Simulation summary

| compound | case | theory | remark | log10 of the ratio of the uptake rate on H-terminated Si to that on SiO2 at 150 °C | log10 of the ratio of the uptake rate on H-terminated Si to that on SiO2 at 250 °C | log10 of the ratio of the uptake rate on H-terminated Si to that on SiO2 at 350 °C |
|---|---|---|---|---|---|---|
| Si(100)-(2×1) surface with two H per dimer (one on each atom) versus an amorphous SiO2 surface with 4.1 OH sites per nm² | initial uptake of (cyclopentadienyl)tris(dimethylamido)hafnium with no inhibitor, P_prec = 10 Pa | transition-state theory on r2SCAN+rVV10 (no better than guessing on published processes) | this method missed its lab check on sticking probabilities; first steps on ideal surfaces, not a film's selectivity; one patch of a glass that a learned potential made; the slab has a lower form; this approach missed its lab check on selectivity | -6.3 | -6.3 | -6.3 |